Computed values

Crystal  Symmetry  Case  Functional  E_vac − E_CBM [eV]
TaVO5  No. 85  (101) facet, terminated by O over a half layer of O and O, from the bulk band edges  HSE  6.25